Computed values

Crystal; System; Theory; Remark; ΔE_vac relative to the adsorbate-free surface [eV]
alpha-quartz SiO2(0001) bearing 9.7 geminal silanol groups per square nanometer; reacted HNEtMe (turned into C3H10N (with H from the slab, with no bond to the surface)), adsorbate coverage of 0.70 per nm²; r²SCAN on r²SCAN+rVV10 geometries; other products may be lower; -0.97
hydroxyl-covered (0001) face of alpha-Al2O3 bearing 15.3 bridged OH groups per square nanometre; intact adsorbed AlMe3, adsorbate coverage of 0.73 per nm²; r²SCAN on r²SCAN+rVV10 geometries; -; 0.75
hydroxylated (-111) surface of monoclinic HfO2 with 2.3 terminal and 2.3 bridging OH groups per nm²; reacted HfI4 (split into HfI3 (on Hf and O) and I (on Hf)), adsorbate coverage of 0.76 per nm²; r²SCAN on r²SCAN+rVV10 geometries; other products may be lower; 1.00
Si(100)-(2×1), with one NH2 and one H on each dimer, and every NH2 on the same side of the row; intact adsorbed SiHCl3, coverage 0.85 per nm²; r²SCAN on r²SCAN+rVV10 geometries; -; 1.07